We ran r²SCAN+D3(BJ) on ordered K0.5Na0.5Mg0.5Zn0.5P (space group Pmm2) and found that its calculated band gap is 1.48 eV.